First-principles data

| Crystal | System | Functional | Remark | Lowest removal energy found among the sites, with any ligands supplied by the surface [eV] |
|---|---|---|---|---|
| Cl-covered W(110) at a coverage of 7.1 Cl atoms/nm², starting from the clean surface | removal of one surface atom as WCl4(g), lateral cell area of 0.85 nm² | RPBE//r2SCAN+rVV10 | not checked against measurements; an upper bound | 6.51 |
| initially bare amorphous InGaZnO4 slab with 0.9 O/nm² removed and 2 Cl added in place of each | removal of one surface atom as ZnCl2(g), lateral cell area of 1.16 nm² | rev-vdW-DF2//r2SCAN+rVV10 | not checked against measurements; an upper bound; one patch of a glass that a learned potential made | 3.74 |
| originally bare (10-10) face of wurtzite-type ZnO after uptake of 3.0 HF molecules per square nanometer | removal of one surface atom as H2O(g), lateral cell area of 1.34 nm² | HSE06//r2SCAN+rVV10 | not checked against measurements; an upper bound | 1.63 |
| a-TiO2(101) (a = anatase), initially bare, with 3.4 O per nm² each replaced by 2 Cl | removal of one surface atom as TiCl4(g), lateral cell area of 1.16 nm² | r2SCAN+rVV10 | not checked against measurements; an upper bound | 3.03 |
| initially unpassivated InP(110) with fluorine adsorbed to an areal density of 4.1 atoms/nm² | removal of one surface atom as In(g), lateral cell area of 1.47 nm² | RPBE//r2SCAN+rVV10 | not checked against measurements; a rebuilt layer, which a real surface needn't reach; an upper bound | 4.11 |
| initially bare amorphous Al2O3, after adsorbing 5.4 HF per nm² | removal of one surface atom as AlF3(g), 1.11 nm² cell | HSE06//r2SCAN+rVV10 | not checked against measurements; a rebuilt layer, which a real surface needn't reach; an upper bound; one patch of a glass that a learned potential made; the slab may be too thin | 4.85 |
| (2×1)-reconstructed Si(100) with one H on every dimer atom after H→I exchange of 5.1 per nm² | removal of one surface atom as SiI(g), lateral cell area of 1.18 nm² | rev-vdW-DF2//r2SCAN+rVV10 | not checked against measurements; an upper bound | 5.64 |
| single-layer MoS2 with 1.4 adsorbed H atoms per nm² | removal of one surface atom as SH(g), lateral cell area of 1.40 nm² | HSE06//r2SCAN+rVV10 | not checked against measurements; an upper bound | 2.41 |
| initially bare bixbyite In2O3(111) surface after replacement of 1.7 O/nm² with Br (2 Br per O replaced) | removal of one surface atom as InBr3(g), lateral cell area of 1.78 nm² | r2SCAN+rVV10 | not checked against measurements; an upper bound | 5.77 |
| rearranged form of amorphous Si3N4 with F and NH, after replacing 1.7 N per nm² by 3 F each | removal of one surface atom as SiF4(g), lateral cell area of 1.16 nm² | r2SCAN+rVV10 | not checked against measurements; a rebuilt layer, which a real surface needn't reach; an upper bound; one patch of a glass that a learned potential made | 5.15 |
| initially bare diamond(100), with symmetric dimers (2×1), after adsorbing 1.0 O per nm² | removal of one surface atom as C(g), 1.01 nm² cell | HSE06//r2SCAN+rVV10 | not checked against measurements; an upper bound; r2SCAN+rVV10's magnetism here may be an artefact | 7.55 |
| 2×1-reconstructed Si0.5Ge0.5(100) surface, one H on each dimer atom, after it has adsorbed 4.9 HF per nm² | removal of one surface atom as SiF3(g), lateral cell area of 1.23 nm² | RPBE//r2SCAN+rVV10 | not checked against measurements; a rebuilt layer, which a real surface needn't reach; an upper bound; one random arrangement of the alloy | 2.47 |
| rearranged bare (010)-oriented beta-Ga2O3 surface that has adsorbed 10.2 × 10¹⁴ HF molecules/cm² | removal of one surface atom as H2O(g), lateral cell area of 1.37 nm² | HSE06//r2SCAN+rVV10 | not checked against measurements; a rebuilt layer, which a real surface needn't reach; an upper bound | 1.16 |
| H-covered Al(100) at a coverage of 9.4 H atoms/nm², starting from the clean surface | removal of one surface atom as AlH3(g), lateral cell area of 1.27 nm² | rev-vdW-DF2//r2SCAN+rVV10 | not checked against measurements; an upper bound | 1.62 |
| H-covered Pt(111) at a coverage of 22.5 H atoms/nm², starting from the clean surface | removal of one surface atom as PtH3(g), lateral cell area of 0.80 nm² | rev-vdW-DF2//r2SCAN+rVV10 | not checked against measurements; a rebuilt layer, which a real surface needn't reach; an upper bound | 3.66 |
| TiN(111), with a full layer of O in the places of the next N, after adsorbing 12.9 Cl per nm² | removal of one surface atom as TiCl3(g), lateral cell area of 0.93 nm² | rev-vdW-DF2//r2SCAN+rVV10 | not checked against measurements; a rebuilt layer, which a real surface needn't reach; an upper bound | 2.95 |
| originally adsorbate-free Ge(100) with buckled dimer rows in p(2×2) order, with 1.6 HCl nm⁻² added by adsorption | removal of one surface atom as GeCl2(g), lateral cell area of 1.28 nm² | RPBE//r2SCAN+rVV10 | not checked against measurements; an upper bound | 2.45 |
| (0001)-oriented GaN with OH (θ = 0.75) and H2O (θ = 0.25) on separate top Ga atoms, after F-for-OH substitution at an areal density of 8.6 × 10¹⁴ cm⁻² | removal of one surface atom as GaF3(g), lateral cell area of 1.05 nm² | HSE06//r2SCAN+rVV10 | not checked against measurements; an upper bound; the polar slab has an unscreened field; the starting surface has a lower form | 5.50 |
| Br-covered Mo(110) at a coverage of 10.7 Br atoms/nm², starting from the clean surface | removal of one surface atom as MoBr5(g), lateral cell area of 0.84 nm² | RPBE//r2SCAN+rVV10 | not checked against measurements; an upper bound | 1.17 |
| structurally rearranged fluorine-bearing amorphous HfO2 that has adsorbed 6.7 HF molecules per square nanometer | removal of one surface atom as H2O(g), lateral cell area of 1.20 nm² | r2SCAN+rVV10 | not checked against measurements; a rebuilt layer, which a real surface needn't reach; an upper bound; one patch of a glass that a learned potential made | 1.33 |
| AlN(10-10), with one OH on each top Al and one H on each top N, after adsorbing 4.3 HCl per nm² | removal of one surface atom as NH3(g), lateral cell area of 0.93 nm² | RPBE//r2SCAN+rVV10 | not checked against measurements; a rebuilt layer, which a real surface needn't reach; an upper bound; the starting surface has a lower form | 1.57 |
| initially unpassivated GaAs(110) with chlorine adsorbed to an areal density of 11.8 atoms/nm² | removal of one surface atom as AsCl3(g), lateral cell area of 1.35 nm² | HSE06//r2SCAN+rVV10 | not checked against measurements; a rebuilt layer, which a real surface needn't reach; an upper bound | 1.11 |
| initially unpassivated RuAl(110) with hydrogen adsorbed to an areal density of 8.0 atoms/nm² | removal of one surface atom as AlH3(g), lateral cell area of 1.00 nm² | rev-vdW-DF2//r2SCAN+rVV10 | not checked against measurements; an upper bound; r2SCAN+rVV10's magnetism here may be an artefact | 7.03 |
| silanol-terminated alpha-quartz SiO2 (0001) surface (9.7 geminal OH/nm²) after a HCl uptake of 5.6 molecules/nm² | removal of one surface atom as SiCl4(g), lateral cell area of 1.44 nm² | rev-vdW-DF2//r2SCAN+rVV10 | not checked against measurements; an upper bound | 3.23 |
| 4H-SiC(0001), with one H on each top Si atom, after adsorbing 2.0 HCl per nm² | removal of one surface atom as SiH3(g), lateral cell area of 0.98 nm² | r2SCAN+rVV10 | not checked against measurements; a rebuilt layer, which a real surface needn't reach; an upper bound; on the hexagonally stacked one of this polytype's two terraces | 3.21 |
| O-covered Cu(111) at a coverage of 4.6 O atoms/nm², starting from the clean surface | removal of one surface atom as CuO(g), lateral cell area of 0.66 nm² | rev-vdW-DF2//r2SCAN+rVV10 | not checked against measurements; an upper bound | 5.16 |
| fluorine-modified NiSi(010) (initially bare, 10.6 adsorbed F/nm², Pnma indexing with b as the smallest lattice constant) | removal of one surface atom as Ni(g), lateral cell area of 1.13 nm² | r2SCAN+rVV10 | not checked against measurements; a rebuilt layer, which a real surface needn't reach; an upper bound; the starting surface has a lower form | 5.66 |
| originally bare RuO2(110) in which 7.7 O per nm² were replaced by 2 Cl apiece | removal of one surface atom as RuCl4(g), lateral cell area of 1.18 nm² | rev-vdW-DF2//r2SCAN+rVV10 | not checked against measurements; a rebuilt layer, which a real surface needn't reach; an upper bound; its electronic state is in doubt | 2.88 |
| initially bare Ag(100), after adsorbing 0.8 Br per nm² | removal of one surface atom as AgBr(g), 1.33 nm² cell | RPBE//r2SCAN+rVV10 | not checked against measurements; an upper bound | 2.05 |
| Cl-covered Ir(111) at a coverage of 7.9 Cl atoms/nm², starting from the clean surface | removal of one surface atom as IrCl3(g), lateral cell area of 0.76 nm² | rev-vdW-DF2//r2SCAN+rVV10 | not checked against measurements; an upper bound | 6.34 |
| initially unpassivated NiAl(110) with chlorine adsorbed to an areal density of 4.3 atoms/nm² | removal of one surface atom as Ni(g), lateral cell area of 0.92 nm² | rev-vdW-DF2//r2SCAN+rVV10 | not checked against measurements; an upper bound | 4.94 |
| rearranged hydroxyl-terminated (OH) hexagonal La2O3(0001) slab in which F atoms replace 2.5 OH groups per nm² | removal of one surface atom as LaF3(g), lateral cell area of 1.20 nm² | rev-vdW-DF2//r2SCAN+rVV10 | not checked against measurements; an upper bound | 5.65 |